Simulation summary

Nb2Ta2SiC2 (space group R3m) (+1.2% (0001) biaxial strain) was studied in r2SCAN, where its density of states within about 0.2 eV of the Fermi level equals 0.548 states/eV per atom and its mean in-plane stress, positive in tension equals 3.140 GPa.

Within r2SCAN, NbCuSe3 (space group C2/m) is found to have a mean distance from the Se site to its first shell of neighbours of 2.472 Å.

Within TASK, B20 RuGe (space group P2_13) (+1.5% uniaxial deformation along [001], cell otherwise fixed) is found to have an onset of strong absorption (10 per μm) of 0.432 eV, a reflectance at 589 nm of 50.82 %, a refractive index at 589 nm of 4.946, an extinction coefficient at 589 nm of 2.207, a refractive index at 193 nm of 2.614 and an extinction coefficient at 193 nm of 2.564.

Within HSE06, Ba2LaNbO6 (space group C2/m) is found to have a calculated smallest direct gap of 4.684 eV.

Cd4Te3S (space group Pm-3m) was studied in optB88-vdW, where its volume equals 27.4 Å³ per atom.

Zn5SrSe6 (space group C2/m) was studied in vdW-DF2 (remark: doubtful: it includes the strain energy of another functional's geometry), where its formation energy equals -0.73 eV per atom.

AlNaTe2 (space group I-42d) was studied in PBEsol (remark: without LO-TO splitting), where its highest zone-center phonon frequency equals 331 cm⁻¹.

Within HSE06, Ag2AsOF5 (space group Imm2) (+1% (001) biaxial strain) is found to have a lattice constant a of 6.413 Å, a lattice constant b of 7.925 Å, a lattice constant c of 6.418 Å, a density of 4.090 g/cm³, a mean distance to the nearest neighbour of 1.860 Å and a shortest distance from F to its first shell of neighbours of 1.769 Å.

Ga2Ni2PdRh (space group P4mm) was studied in BEEF-vdW, where its density of states within about 0.2 eV of the Fermi level equals 0.773 states/eV per atom.

Within PBEsol, SnIn7Pt4Rh2 (space group Pm) is found to have a density of states within about 0.4 eV of the Fermi level of 0.494 states/eV per atom.

Within r2SCAN, SnNb (space group R-3m) is found to have a volume of 20.1 Å³ per atom.

EuAg2Si2 (space group I4/mmm) was studied in r2SCAN, where its calculated band gap equals 0.00 eV.

Within SevenNet-l3i5 (machine-learned potential), Ca2LuPt7P3 (space group I-4m2) is found to have a volume of 17.7 Å³ per atom.

Hf4Si5Ge3 (space group Cm) was studied in PBEsol (remark: without LO-TO splitting), where its highest zone-center phonon frequency equals 388 cm⁻¹.

Within PET-OMAD-S (machine-learned potential), Sc5Sb3S (space group P6_3/mcm) is found to have a formation energy of -1.24 eV per atom.

Within rev-vdW-DF2, SnZnSSe (space group P3m1) (+2% biaxial strain in the (0001) plane) is found to have a hole mass (harmonic mean over directions) of 0.360 m_e, an energy relative to the unstrained cell of 5.935 meV/atom and a mean in-plane stress, positive in tension of 1.838 GPa.

CuAg2F4 (space group Cmce) (+1% (001) biaxial strain) was studied in RS-DDH, where its largest spin moment on one atom equals 0.786 μB.

Within r2SCAN, RhRu (space group Pmma) is found to have a density of 12.41 g/cm³, a mean distance to the nearest neighbour of 2.640 Å, a lattice constant a of 4.296 Å, a lattice constant b of 2.702 Å, a lattice constant c of 4.702 Å and a mean distance from the Rh site to its 12 nearest neighbours of 2.684 Å.

Within LDA, AsFCl2 (space group Cm) (remark: doubtful: it relaxed to a cell whose proportions differ from the given one's by over 8%) is found to have a calculated band gap of 3.19 eV.

Within PET-OMat-S (machine-learned potential), YCrFeCoC (space group Pmmm) (-4.5% biaxial strain in the (001) plane) is found to have a volume of 11.8 Å³ per atom.

CdPbSn2Se4 (space group Cmmm) was studied in PET-OMat-S (machine-learned potential), where its formation energy equals -0.48 eV per atom.

Ru2VO6 (space group Cmmm) was studied in HSE06 (remark: doubtful: it includes the strain energy of another functional's geometry), where its energy relative to the P42/mnm order equals -14.78 meV/atom.

GeSb4S7 (space group P-3m1) (+0.75% biaxial strain in the (0001) plane) was studied in rev-vdW-DF2 (remark: doubtful: the gap is so narrow that the bands may be inverted), where its hole mass (harmonic mean over directions) equals 0.336 m_e.

AlSeCl (space group Pmmn) was studied in r2SCAN+D3(BJ), where its calculated band gap equals 1.67 eV.

Within MACE-MPA-0 (machine-learned potential), CdCa3O4 (space group Pmmm) is found to have a volume of 14.0 Å³ per atom.

Within r2SCAN, WAlO4 (space group Immm) (at 10 GPa) (remark: doubtful: the cells may differ in a second way, such as a distortion that only some of them made, so their differences needn't come from the stated change) is found to have a longest distance from W to its first shell of neighbours of 2.046 Å and a change in volume of -4.331 %.

NiSrSO6 (space group P312) was studied in r2SCAN, where its formation energy equals -1.61 eV per atom.

BiBa2SbO2Te3 (space group Cm) was studied in PBEsol, where its formation energy equals -1.42 eV per atom.

Within HSE06, Ti2AgLi3Cs4Te8 (space group C2) (-2% (001) biaxial strain) is found to have a calculated band gap of 2.03 eV.

CaSrSe4 (space group C2/m) was studied in r2SCAN, where its formation energy equals -1.42 eV per atom.

Within PET-OMat-S (machine-learned potential), PtCuAl6 (space group P4/mmm) (remark: without LO-TO splitting) is found to have a highest zone-center phonon frequency of 297 cm⁻¹.

IrTi (space group Pm-3m) (under 12 GPa pressure) was studied in PBEsol (remark: doubtful: two programs disagree under PBEsol), where its refractive index at 589 nm equals 3.286 and its extinction coefficient at 193 nm equals 2.486.